1. In<sub>3</sub>AlAs<sub>4</sub> (P-43m, no. 215), chromium atom occupying an indium lattice site (Cr<sub>In</sub>), an ordered alloy: r2SCAN+rVV10 with HSE06 band edges (remark: spin-orbit coupling matters here, and is left out; less sure for a partly filled d or f shell; this method missed its lab check) transition level above valence band (+1/0) 0.29 eV, transition level below conduction band (+1/0) 0.75 eV, transition level above valence band (0/-1) 0.78 eV, transition level below conduction band (0/-1) 0.26 eV
2. W on an inner site of N in free-standing monolayer WSi2N4: r2SCAN+rVV10 (remark: such values missed their lab check) transition level above valence band (-1/-2) 2.79 eV, transition level below conduction band (-1/-2) -0.55 eV, transition level relative to the vacuum level (-1/-2) -2.43 eV
3. wurtzite ZnO, calcium atom occupying a zinc lattice site (Ca<sub>Zn</sub>): DD-RSH-CAM (remark: a charge may not be stable; the host's gap may be too wide) transition level above valence band (+2/0) 0.07 eV, transition level below conduction band (+2/0) 3.87 eV
4. 4H-SiC (P63mc), S on C's site, in its lowest form at each charge: DD-r2SCAN (remark: not checked against measurements) transition level above valence band (+1/0) 2.92 eV, pressure coefficient of the transition level's height above the valence band (+1/0) 6 meV/GPa, pressure coefficient of the transition level's depth below the conduction band (+1/0) -3 meV/GPa [lab value: SiC (4H, P63mc): defect level below the conduction band 410 meV (for S, donor, cubic site (assignment uncertain), Hall effect)]